NbAlO4 (space group P-4m2)
functional: PET-OMat-S (machine-learned potential)
V/N: 10.3 Å³/atom

Ta2NbC3 (space group P-3m1)
functional: MACE-MPA-0 (machine-learned potential)
V/N: 11.3 Å³/atom